crystal & space group & method & remark & bulk modulus [GPa] \\
\hline
AlTi$_4$W$_5$ & P4/mmm & SevenNet-0 (machine-learned potential) & doubtful: it relaxed to a cell whose proportions differ from the given one's by over 8% & 199 \\
Ti$_3$Ru$_3$GeSi$_2$ & P-62m & PBEsol & - & 211 \\
CsK$_5$Sb$_2$ & P3m1 & PET-OMAD-S (machine-learned potential) & - & 12 \\
MoNi$_3$ & Pmmm & PET-OMat-S (machine-learned potential) & - & 214 \\
Ag$_5$Cu$_2$ & I4/mmm & EAM (force field) & - & 111 \\
ZnAg$_7$ & Fm-3m & GFN1-xTB (tight binding) & - & 92 \\
Ga$_2$Al$_2$SbAs$_3$ & P3m1 & PBEsol & - & 63 \\
CaNb2S6 & C2/m & r2SCAN & - & 47 \\
Mg2Hg2SSe3 & R3m & PET-OMat-S (machine-learned potential) & - & 45 \\
W$_3$TaS$_8$ & P-6m2 & GFN1-xTB (tight binding) & - & 62 \\
Ta$_6$Pt$_7$ & R-3m & EAM (force field) & - & 190 \\
TiNbGa$_2$As$_2$ & P4mm & HSE06 & - & 126 \\
Ru$_2$Ni & Cmcm & r2SCAN & - & 294 \\
Ba$_2$SrMgTe$_4$ & P2/m & PET-OMat-S (machine-learned potential) & - & 33 \\
CoNi$_2$In$_4$ & R-3m & MACE-MPA-0 (machine-learned potential) & - & 72 \\
Ba$_2$LaSbO$_6$ & P4/mmm & MACE-MPA-0 (machine-learned potential) & - & 101 \\